Simulation summary

* In3P2As [I-4m2]: PBE mean atomic volume 27.3 A^3/atom
* Hf3TiO8 [Pmmm]: SevenNet-0 (machine-learned potential) mean atomic volume 12.2 A^3/atom